With hybrid DFT (HSE06), we obtain for NiSi(100)/Si(111) contact with S dopant atoms on interfacial Si sites (2D concentration of 1.3×10¹⁴ atoms per cm²) (remark: an idealized interface; the same calculation in r2SCAN failed its lab check) a ΔΦ_Bn (doped − undoped) of -0.07 eV.